Ge-doped AlAs (F-43m, 6.8×10²⁰ cm⁻³, 3.12% of Al sites substituted), periodic array of neutral dopants, at the undoped r2SCAN lattice, no spin-orbit coupling; LAK on r2SCAN geometries (remark: not checked against measurements); theoretical mean energy of the majority-spin Ge s level in the gap (above the valence band edge): 1.85 eV; theoretical bottom of the majority-spin Ge s level in the gap (above the valence band edge): 1.61 eV; theoretical top of the majority-spin Ge s level in the gap (above the valence band edge): 1.94 eV; filling of the majority-spin Ge s level in the gap: 98 %; share on Ge of the majority-spin Ge s level in the gap: 30 %